DFT results

The reaction N-H* + SnMe4 → N-SnMe3* + CH4 (first ligand exchange) on β-phase Si3N4(0001) at coverages of 6.0 NH2 nm⁻² and 6.0 NH nm⁻² (1.50 nm² cell) was studied in r2SCAN+rVV10, where its d_Sn–N (newly formed bond, final state) equals 2.04 Å.